FeGaF5 (C2/m, #12) by r²SCAN+U -> net magnetization 0.00 Bohr magnetons per atom
Li3La5Ti6Nb2O26 (P2) by HSE -> theoretical band gap Eg 3.66 eV
Zr10Co9CuSn2Bi8 (P-4) by r²SCAN -> net magnetization 0.00 Bohr magnetons per atom
MnV3Cl8 (P-3m1, #164) by r²SCAN+U+rVV10 -> volume 21.8 Å³ per atom